First-principles data

We ran r²SCAN on ScKF4 [P4/mmm] (remark: doubtful) and found that its directionally averaged hole effective mass (harmonic mean) is 2.256 m₀.